First-principles data

| crystal | system | theory | remark | excess activation energy of vacancy-mediated hopping over Zr's own (hop barrier difference less vacancy binding) [eV] |
|---|---|---|---|---|
| substitutional indium on an zirconium site in a-Ni50Zr50 | site-averaged | RPBE on r2SCAN geometries | the same calculation in r2SCAN missed its lab check; a learned potential made the glass; only 2 sites gave a value; sites were chosen for an easy hop of the host's atom | 0.02 |